Simulation summary

We ran DFT (r2SCAN) on rhombohedral PbSi5N8 (R-3m) and found that its lowest zone-center optical phonon frequency (negative if imaginary) is 127.5 cm-1, its mean high-frequency relative permittivity is 5.756 and its isotropically averaged refractive index n(λ → ∞) is 2.399. When a sheet of Pt3Te2 (-1% in-plane biaxial strain) is calculated with DFT (PBE), the lowest zone-center optical phonon frequency (negative if imaginary) is 23.45 cm-1. When antifluorite K2Te is calculated with WC, the lowest zone-center optical phonon frequency (negative if imaginary) is 103.8 cm-1. When tetragonal MgCdTe2 (P-4m2) (ε_[001] = +2.4%, uniaxial) is calculated with SevenNet-l3i5 (machine-learned potential), the lowest zone-center optical phonon frequency (negative if imaginary) is 37.31 cm-1.